First-principles data

Zn incorporated on the As sublattice in cubic Ag₃AsO₄ (No. 218) (on 1 of 4 sublattice sites) was studied in r2SCAN+rVV10, where its density of states within about 0.4 eV of the Fermi energy equals 0.468 states/eV per atom. Within HSE, tetragonal RhPd₅ (No. 123) (remark: doubtful: it includes the strain energy of another functional's geometry) is found to have an enthalpy of formation of 0.03 eV per atom. the (110) cubic TiRuIrAl surface (No. 216) (10.7 Å thick layer) was studied in r²SCAN, where its work function equals 4.56 eV. Within HSEsol, the (110) orthorhombic NbNi₂ surface (No. 63) (7.7 Å thick layer) is found to have a density of states within about 0.2 eV of the Fermi energy of 0.270 states/eV per atom. Sc incorporated on the Cu sublattice in chalcopyrite CuGaS₂ (on 1 of 10 sublattice sites) was studied in HSE (remark: doubtful: the moment doesn't fit the electron count, so bands are partly filled on this k-mesh), where its calculated widest band gap in the vicinity of the Fermi level equals 1.967 eV, its calculated energy of the lowest unoccupied state relative to the highest occupied state equals 0.000 eV, its net spin magnetisation per cell equals 1.75 μ_B and its largest on-site spin moment equals 0.686 μ_B. Experiment gives undoped CuGaS2 (I-42d) a band gap of 2.4 eV. orthorhombic Mg₂Rh (No. 63) was studied in MS-PBEl, where its density of states within about 0.4 eV of the Fermi energy equals 0.292 states/eV per atom. Within HSE, Ni incorporated on the Te sublattice in orthorhombic TeO₂ (No. 19) (12.5% Ni doping) is found to have a calculated widest band gap in the vicinity of the Fermi level of 2.874 eV, a calculated energy of the lowest unoccupied state relative to the highest occupied state of 2.874 eV, a net spin magnetisation per cell of 2 μ_B and a largest on-site spin moment of 1.737 μ_B. When undoped TeO2 (α, P41212) is measured, the optical gap is 3.75 eV. Within GGA-PBEsol, Co substituting for Au in AuCr4GaS8 (F-43m) (1 in 4) (remark: not the ground state) is found to have a density of states within about 0.4 eV of the Fermi energy of 0.253 states/eV per atom, a net spin magnetisation per cell of 49.94 μ_B and a largest on-site spin moment of 2.733 μ_B. P incorporated on the N sublattice in cubic Mn₈N (No. 225) (on 1 of 4 sublattice sites) was studied in GGA-PBEsol (remark: doubtful), where its substitutional energy equals 2.96 eV. Within r²SCAN, a neutral Zr-on-Hf antisite defect (site 2 of 2) in trigonal Hf₃Zr₂S₈Te₂ (No. 164) (simulation box of 45 atoms) is found to have a density of states within about 0.4 eV of the Fermi energy of 0.229 states/eV per atom. Within r²SCAN, Ge incorporated on the Ga sublattice (site 3 of 4) in orthorhombic Ga₆PAs₅ (No. 25) (on 1 of 12 sublattice sites) is found to have a cell length a of 3.996 Å, a b lattice parameter of 12.06 Å, a unit-cell parameter c of 5.637 Å, a mean dopant-site bond length (CN = 4) of 2.500 Å and a relative change in volume per atom of 1.464 %. Within LDA (VWN), Mn substituting for Ni (6-fold site) in ScNi5 (P6/mmm) (10% Mn) is found to have a density of states within about 0.4 eV of the Fermi energy of 1.141 states/eV per atom, a spin polarisation near the Fermi level of -10.05 %, a net spin magnetisation per cell of 4.17 μ_B and a largest on-site spin moment of 2.625 μ_B. Within HSE, the (11-20) surface of MoZnInF6 (P312) (5.5 Å film) is found to have a surface energy γ of 0.44 J m-2. Within GGA-PBEsol, SrW2S6 (C2/m) (remark: doubtful) is found to have an orientationally averaged effective hole mass (harmonic average) of 0.575 m₀. Within DFT-LDA, a (10-10) thin film of MgCd₂S₃ (≈10-Å-thick layer, film plane {211} in the underlying cubic frame, outermost Cd exchanged for Hg) is found to have an E_vac − E_VBM of 5.65 eV. Within r²SCAN, rhombohedral BaMgSe₂O₈ (No. 148) is found to have an enthalpy of formation of -1.73 eV per atom. Within r²SCAN, a neutral Ti-on-Y antisite in YTiGe (I4/mmm) (30-atom cell, from the pure elements) is found to have a defect formation energy of 1.12 eV. Within GGA-PBEsol, the (11-20) hexagonal Sc₄C₂SbTe surface (No. 187) (5.2 Å thick layer) is found to have a density of states within about 0.2 eV of the Fermi energy of 0.570 states/eV per atom. Within HSE, Sb incorporated on the As sublattice in Th3P4-type Pa₃As₄ (on 1 of 16 sublattice sites) (remark: doubtful: it includes the strain energy of another functional's geometry) is found to have a substitutional energy of 1.29 eV. Within SevenNet-0 (machine-learned potential), Pb substituting for Nb in NbAu2 (P6/mmm) (1 in 9) is found to have a substitutional energy of 1.29 eV. Within r²SCAN, Cr incorporated on the Pt sublattice in L12 VPt₃ (on 1 of 24 sublattice sites) is found to have a density of states within about 0.4 eV of the Fermi energy of 0.829 states/eV per atom, a spin polarisation near the Fermi level of 67.22 %, a net spin magnetisation per cell of 15.9 μ_B and a largest on-site spin moment of 3.204 μ_B. Ag incorporated on the Ir sublattice (12-fold site) in tetragonal Y₂HfIr₃ (No. 123) (on 1 of 27 sublattice sites) was studied in HSE (remark: doubtful), where its density of states within about 0.4 eV of the Fermi energy equals 0.291 states/eV per atom. tetragonal Ba₄Ru₄AsP₃F₄ (No. 107) was studied in PET-MAD-S 1.6 (machine-learned potential), where its compression modulus equals 71 GPa. A neutral S interstitial in HgZn3S4 (Pm) (32-atom cell) was studied in HSE, where its calculated widest band gap in the vicinity of the Fermi level equals 1.959 eV and its calculated energy of the lowest unoccupied state relative to the highest occupied state equals 1.959 eV.